Computed values

## (101)-oriented alpha-cristobalite SiO₂ with 4.9 Q3 Si-OH surface sites per nm², band of the Si-O stretch of O bonded to Hf and Si (mixed with the bend of OH bonded to Si; the higher in wavenumber of 2 such; one mode per cell) at the reacting site after the step Hf-O-H* + SiH(NMe2)3 → Hf-O-SiH(NMe2)2* + HNMe2 (earlier: HfCl4 binds at O-H and loses Cl as HCl, then H2O replaces the grafted group's Cl with OH, releasing HCl (three times)), 1.6 nm² supercell
DFT (PBEsol) results
remark: the product may have lower forms
mean bond length ⟨r⟩ of the stretching bonds: 1.615 angstrom